## Nb2MoSe2Te4 (P3m1)
PBEsol+SOC results
electronic DOS in a window of about ±0.2 eV centered on the Fermi energy: 0.815 states/eV per atom

## V4Pt3Co (P4/mmm)
optPBE-vdW results
electronic DOS in a window of about ±0.2 eV centered on the Fermi energy: 1.430 states/eV per atom

## SnSiAs2 (I-42d)
mBEEF results
electronic DOS in a window of about ±0.2 eV centered on the Fermi energy: 0.116 states/eV per atom

## AgCuIn2 (P-6m2), on the lattice of PdCuIn2
HSE results
electronic DOS in a window of about ±0.2 eV centered on the Fermi energy: 0.239 states/eV per atom
avg. Fermi velocity v_F: 12.19 10⁵ m/s

## Mg4Bi2N (I4/mmm)
TM results
electronic DOS in a window of about ±0.2 eV centered on the Fermi energy: 0.359 states/eV per atom

## Sr2Pt4SnGeSi2 (P-4m2), at 16 GPa
HSE results
electronic DOS in a window of about ±0.2 eV centered on the Fermi energy: 0.312 states/eV per atom

## Al2Te5 (C2/m)
HSE results
electronic DOS in a window of about ±0.2 eV centered on the Fermi energy: 0.358 states/eV per atom

## Y2CoNi4Si3 (P-4m2), -2% uniaxial strain along [100]
SOGGA results
electronic DOS in a window of about ±0.2 eV centered on the Fermi energy: 0.827 states/eV per atom
spin polarization near E_F: -21.17 %
largest single-site spin moment (m_max): 1.441 μ_B
total energy per atom referenced to zero strain: 2.711 meV/atom
uniaxial stress (tension positive): -2.563 GPa